Calculated properties

DD-r2SCANH run on Ag2 As2 Cs3 K1 in #6 finished: calculated minimum direct band gap = 1.986 eV
CHGNet 0.3.0 (machine-learned potential) run on Mg1 O6 Ta1 V2 in #146 finished: cell volume per atom = 11.3 Å3/atom
B1WC run on Cd2MgSSe2 in P-3m1 finished: cell volume per atom = 20.7 Å3/atom
r2SCAN+D3(BJ) run on C2 I4 O2 Pt2 in #15 (remark: doubtful) finished: hole effective mass (harmonic mean over directions) = 1.887 m_0
PET-MAD-S 1.6 (machine-learned potential) run on Hg1 Pb4 S5 in #166 finished: ΔEf = -0.58 eV per atom
r2SCAN+rVV10 run on Br2 C1 S4 in #33 finished: density ρ = 3.027 g/cm^3, nearest-neighbor distance averaged over all atoms = 1.981 Å, lattice parameter a = 20.57 Å, lattice constant b = 4.021 Å, c lattice constant = 7.959 Å, mean first-shell distance at the S site = 1.866 Å
rVV10 run on C14H14N4Se6 in #2 finished: electronic DOS in a window of about ±0.4 eV centered on the Fermi energy = 0.145 states/eV per atom
r2SCAN+D3(BJ) run on Sb3 Te8 V1 in #166 finished: net spin moment = 0.12 μB/atom